transition-state theory with Eckart tunneling on PBE0-D3(BJ)//ωB97X-D3(BJ) run on gas-phase conversion of MoF6 to Mo(OOH)F5 via protonolysis by H2O2 with release of HF (remark: the same calculation in ωB97M-V missed its lab check on rates) finished: log10 k_HPL at 100 °C (k in cm³/molecule/s) = -21.7, log10 k_HPL at 200 °C (k in cm³/molecule/s) = -20.1, log10 k_HPL at 300 °C (k in cm³/molecule/s) = -19.0, log10 k_HPL at 400 °C (k in cm³/molecule/s) = -18.2
ωB97M-V/SMD//B3LYP-D4 with no outer waters run on aqueous conversion of [Zn(C5H8NO2)(H2O)4]⁺ (octahedral, singlet, ligand bound by 1 amine N and 1 carboxyl O) to [Zn(C5H8NO2)(H2O)2]⁺ (tetrahedral, singlet, ligand bound by 1 amine N and 1 carboxyl O), balanced by liquid water; ligand, in any protonation state: L-prolinate (remark: not checked against measurements) finished: ΔG⦵ at 25 °C = 18.5 kJ/mol
rev-vdW-DF2 run on pristine Cu(111), ordered monolayer of the alkyne C10H18 (R-C≡CH → RCC* + ½ H2, R = octyl), 3.64 molecules/nm², 1 per cell (remark: this kind of calculation missed its lab check; such changes were mostly too negative) finished: overlayer-induced change in work function ΔW = -1.75 eV
scalar-relativistic r²SCAN run on Ne + Hf system (two neutral atoms in free space), different orbitals for different spins, lowest state found finished: ⟨S²⟩ value at R = 2 Å = 2.18, ⟨S²⟩ value at R = 2.2 Å = 2.17, ⟨S²⟩ value at R = 2.4 Å = 2.10, ⟨S²⟩ value at R = 2.6 Å = 2.11, ⟨S²⟩ value at R = 2.8 Å = 2.12, ⟨S²⟩ value at R = 3 Å = 2.02
PBEsol at r²SCAN's lattice run on monoclinic hafnium oxide [P21/c], V_Hf–H_i, charge -3, C1 symmetry, local vibrational mode: the 2nd highest of 2, a bend or wag of H across its bond to O finished: harmonic frequency = 1046 cm⁻¹
r2SCAN meta-GGA run on Ba3Ga2Al3 [P63/mmc] finished: lattice parameter a = 5.921 Å, lattice parameter c = 14.843 Å
B3LYP-D4/C-PCM run on Si–N bond rupture upon HF attack on the silicon nitride model compound Si(NH2)2(OH)-NHSiH3 in aqueous media, 1 M etchant, 3 more waters treated explicitly, associative channel (remark: this method missed its lab check; probably overstates the barrier, as another protonated group would leave first; ωB97M-V's Si-N barriers are far below those from measured etch rates) finished: ΔG at 25 °C from the lower to the upper of the two points defining the ωB97M-V barrier = 46.4 kJ/mol
r²SCAN+rVV10//rev-vdW-DF2 run on decomposition of chemisorbed or physisorbed NH2 to surface-bound NH and H on Al/Sc-terminated Al3Sc(111) (remark: not checked against measurements) finished: energy change of the surface reaction, each species adsorbed on its own = -0.64 eV
r²SCAN + Boltzmann transport with a constant mean free path run on AuLi2Sn2 [I41/amd], after r2SCAN structural relaxation (remark: this method missed its lab check) finished: 1/(e·abs(mean R_H)) at 295 K = 1.03 ×10²² cm⁻³, ratio of Hall mobility to mean free path (in nm) at 295 K = 3.21 cm2/V·s
optB88-vdW//r²SCAN+rVV10 run on clean C54-TiSi2(001), reaction Ru(tmm)(CO)3 → Ru(tmm)(CO)2* + CO* (Ru(tmm)(CO)3 = tricarbonyl(trimethylenemethane)ruthenium) at a full inhibitor layer of butanethiol (bound by BuSH → C4H9S* + H*; 5.1 per nm²), 1.57 nm² of surface per supercell (remark: not checked against measurements; a surface atom is drawn up, over an unknown barrier; from a constrained structure, not a true saddle; other bonds change too; the slab has a lower form) finished: E_TS relative to the separated reactants = 3.16 eV, E_a from the adsorbed state = 3.72 eV, transition-state energy difference between the inhibited and uninhibited surfaces (inhibited − uninhibited, each at its best site) = 5.35 eV
PBE0-D3(BJ)/SMD//B3LYP-D4 run on cleavage of the Si-Si bond in the Si model cluster SiH2(SiH3)-SiH3 by HO2⁻ in aqueous solution with retention of the anion's O-O bond, 1 M etchant, 3 more waters treated explicitly, associative channel (remark: this method missed its lab check; in ωB97M-V/SMD it lies below a neighboring minimum, so is no barrier from that side) finished: Gibbs free energy of TS3 (H transfer) relative to the separated reactants at 25 °C = 58.9 kJ/mol
r²SCAN+rVV10 run on single Ir adatom on α-cristobalite SiO2(101) with 4.9 F per nm², before reaction with the surface (remark: this method missed its lab check; an atom lies within the surface; rests on an intact structure that is metastable against reacting with the surface) finished: binding energy relative to the free atom (positive = bound) = 0.87 eV
B3LYP-D4/C-PCM run on the third transition state in the aqueous cleavage of the Ga-O bond of GaF2(H2O)-OGa(OH)2(H2O) (a cluster model of Ga2O3) by HF2⁻, 3 further explicit waters, etchant at 1 mol/L, a path on which the metal first binds the new group; at this point: Ga-O breaks finished: Ga–O distance to the leaving group = 3.015 Å, imaginary frequency magnitude = 77 cm⁻¹
HSE06 on r²SCAN geometries run on non-crystalline In–Ga–Zn oxide with [In]:[Ga]:[Zn] = 2:1:2, Zn atom (bonded to 4 O at 1.92 to 2.06 Å), non-defective cell, melt-quench realization 3 (remark: such values missed their lab check; a learned potential made the glass) finished: C_Q (e²qQ/h) of ⁶⁷Zn = 20.1 MHz
rev-vdW-DF2 run on reaction Rh(cod)Cp(g) + 35/2 H2(g) → Rh(s) + 13 CH4(g), cod: 1,5-cyclooctadiene (remark: this method missed its lab check, putting depositions too far uphill) finished: electronic contribution to the reaction energy = -13.93 eV, Gibbs free energy change at 200 °C for gaseous reactants and products each at 1 bar = -9.24 eV, Gibbs free energy change at 300 °C for gaseous reactants and products each at 1 bar = -8.79 eV, Gibbs free energy change at 400 °C for gaseous reactants and products each at 1 bar = -8.28 eV
scalar-relativistic CCSD(T) run on Ge + Ge system (two neutral atoms in free space), lowest electronic state found, head-on collision, vs. center-of-mass energy (remark: not checked against measurements) finished: apsis of the collision at 1 eV = 1.735 Å, apsis of the collision at 3 eV = 1.646 Å, apsis of the collision at 10 eV = 1.472 Å, apsis of the collision at 30 eV = 1.257 Å, apsis of the collision at 100 eV = 1.004 Å, apsis of the collision at 300 eV = 0.798 Å